First-principles data

Formula & Symmetry & Case & Method & Remark & Result & lab value \\
\hline
pyrite-type GeN₂ & - & +1.5% biaxial strain in the (001) plane & AM05 & - & static dielectric constant ε_0 17 & - \\
K₄H₂ClBr & P2/m, No. 10 & -3% biaxial strain in the (001) plane & HSE06 & - & first-shell K bond distance (max.) 3.192 Å; lattice strain perpendicular to the (001) planes 2.052 % & - \\
Y2AgSn & Fm-3m & - & PBEsol & without LO-TO splitting & ω_max(Γ) 155 cm⁻¹ & - \\
BaMnWO₆ & P312, No. 149 & +2% uniaxial strain along [11-20] & HSE06 & - & average volume per atom 14 Å3/atom & - \\
MgZnPb₂As₄ & I-4, No. 82 & - & vdW-DF2 & - & lowest q = 0 optical phonon frequency ν_opt (minus sign if imaginary) 45.02 cm⁻¹ & - \\
Ru2HfSi & P4/mmm & - & PBEsol & doubtful: the cell and its end members may not have kept one structure & enthalpy of mixing ΔH_mix from the Pm-3m end members RuSi and RuHf -17.16 meV/atom & - \\
Ba2CuO2Br & R-3m & - & vdW-DF2 & - & enthalpy of formation -2.5 eV/atom & - \\
RuAgZn₂ & Fm-3m, No. 225 & - & HSE06 & - & average volume per atom 14 Å3/atom & - \\
L12 TaRh₃ & Pm-3m, No. 221 & - & rVV10 & - & lowest q = 0 optical phonon frequency ν_opt (minus sign if imaginary) 124.1 cm⁻¹ & - \\
In₂BP₂Sb & P3m1, No. 156 & - & MS-B86bl & - & average volume per atom 24 Å3/atom & - \\
VW₃ & P4/mmm, No. 123 & - & HSEsol+SOC & - & density of states within about 0.2 eV of the Fermi energy 0.251 states/eV per atom; average v_F 8.548 10⁵ m/s & - \\
Sr₂ZrAlO₆ & Fm-3m, No. 225 & - & r2SCAN & - & crystal density 5.185 g cm⁻³; mean distance to the closest neighbouring atom 2.094 Å; lattice parameter a 7.931 Å; average nearest-neighbor distance at the 6-coordinate Zr site 2.071 Å & - \\
CaPd2AsP3 & Imm2 & +2.4% biaxial strain in the (001) plane & r2SCAN & - & first-shell Pd bond distance (max.) 2.848 Å; lattice strain perpendicular to the (001) planes -1.440 % & - \\
NiZrF₆ & R-3, No. 148 & - & PBEsol & - & enthalpy of formation -2.9 eV/atom & - \\
WNb3C3 & R3m & - & PBEsol & - & enthalpy of formation -0.5 eV/atom & - \\
Hf3TaN & Pm-3m & - & SG4 & - & average volume per atom 17 Å3/atom & - \\
1T-titanium diselenide & P-3m1, No. 164 & +2.4% uniaxial strain along [1-100] & r2SCAN+D3(BJ) & - & lattice parameter a 3.594 Å; c lattice constant 5.994 Å; crystal density 5.170 g cm⁻³; mean distance to the closest neighbouring atom 2.546 Å; shortest center-to-vertex distance in the Ti coordination polyhedron 2.546 Å; first-shell Ti bond distance (max.) 2.567 Å & unstrained TiSe2 (CdI2 type, P-3m1): a = 3.535 Å; unstrained TiSe2 (hexagonal, P-3m1): density 5.26 g/cm³ \\
Ga₂GeSe & I-42d, No. 122 & - & r2SCAN+D3(BJ) & doubtful & hole effective mass m_h* harmonically averaged over directions 0.141 mₑ & - \\
TiNi2Al & Fm-3m & - & MACE-MPA-0 (machine-learned potential) & - & lowest q = 0 optical phonon frequency ν_opt (minus sign if imaginary) 132.7 cm⁻¹ & - \\
TiGeO₄ & Cmmm, No. 65 & - & LDA & doubtful: it includes the strain energy of another functional's geometry & enthalpy of formation -2.7 eV/atom & - \\
MgYSn₂ & P4/mmm, No. 123 & - & LDA & - & enthalpy of formation -0.6 eV/atom & - \\
TiRhSi & P6₃/mmc, No. 194 & - & r2SCAN+D3(BJ) & - & average volume per atom 14 Å3/atom & - \\
Cu₂AlBS₄ & I-4, No. 82 & -0.8% biaxial strain in the (001) plane & HSE06 & - & lattice strain perpendicular to the (001) planes 0.858 % & - \\
BaYAuTe₃ & Cmcm, No. 63 & - & r2SCAN & - & calculated band gap 0.9 eV & - \\